Calculated properties

Q: What does transition-state theory on optB88-vdW//r²SCAN+rVV10 (no better than guessing on published processes) give for the initial uptake of tricarbonyl(2,3-dimethylbutadiene)ruthenium after the inhibitor bis(dimethylamino)dimethylsilane (100 Pa; a layer with a one-molecule gap in each cell wherever it stays, which leaves SiOCH with none) on clean Ru(0001) vs. SiOCH modelled as methylated a-SiO2 with 2.8 Si-CH3/nm² and 1.4 OH/nm² (precursor pressure of 10 Pa) (remark: r2SCAN+rVV10 missed its lab check on sticking probabilities; first steps on ideal surfaces, not a film's selectivity; one patch of a glass that a learned potential made; the limits are for a further step that takes 1 s or no time; the slab may have a lower form; this approach missed its lab check on selectivity; uptake on Ru(0001) may be too high; uptake on SiOCH may be too low)?
A: The lower limit of log10 of the uptake-rate ratio Ru(0001)/SiOCH at 250 °C is 9.7, the lower limit of log10 of the uptake-rate ratio Ru(0001)/SiOCH at 350 °C is 9.2, the upper limit of log10 of the uptake rate on Ru(0001) over that on SiOCH at 250 °C is 11.5 and the upper limit of log10 of the uptake rate on Ru(0001) over that on SiOCH at 350 °C is 11.7.